Computed values

ZrCu2In, (110) film, about 9 Å thick, with Co for the outermost Cu by DFT (PBEsol) -> avg. NN distance rNN 2.567 Å, thickness d from the bottommost to the topmost atom 7.105 Å, distance from a substituent to the closest unsubstituted atom of the slab 2.425 Å
TiCuAl in #187, (11-20) slab, 4.2 Å film by vdW-DF-C09 -> electron work function 4.10 eV
HfCrPt6 in #123, point defect Nb_Hf, 1 in 4 by DFT (r2SCAN) -> near-Fermi-level density of states (DOS, window half-width ≈ 0.4 eV) 0.776 states/eV per atom, spin polarization ratio near the Fermi energy 45.15 %, M_tot per cell 13.19 μB, largest local spin magnetic moment μ_spin 3.433 μB
SrAsH in P21/m, (110) surface, 9.5 Å film by hybrid DFT (HSE06) -> IP 4.00 eV
K2CdGeSe3S in #8 by B3LYP -> calculated band gap 3.34 eV
potassium trichlorogermanate (KGeCl3) in #2, point defect V_Cl^0 (4-fold site), 30-atom cell, from the pure elements by hybrid DFT (HSE06) -> formation enthalpy 2.73 eV
Ca2Hg2Zn3S7 in Cm by DFT (r2SCAN) -> me* 0.23 mₑ
Pd3In2As in Cmc21, (100) surface, 11.6 Å film by optPBE-vdW (remark: doubtful: it includes the strain energy of another functional's geometry) -> surface energy γ 0.99 J m-2
vacancy-ordered double perovskite rubidium hexachlorohafnate, point defect Sc_Hf, 1 in 4 by DFT (r2SCAN) -> lattice parameter a 10.16 Å, average bond length at the dopant site (6 nearest neighbors) 2.478 Å, relative change in volume per atom -0.796 %
CdHg5S2Te4 in P3m1, Sb substituting for Te (site 3 of 4), 1 in 12 by MACE-MPA-0 (machine-learned potential) -> substitution energy E_sub 0.91 eV
YZn6Ga2 in P4/mmm by hybrid DFT (HSE06) -> near-Fermi-level density of states (DOS, window half-width ≈ 0.4 eV) 0.196 states/eV per atom
Mg2HfIn in #123 by HSE12s -> near-Fermi-level density of states (DOS, window half-width ≈ 0.4 eV) 0.373 states/eV per atom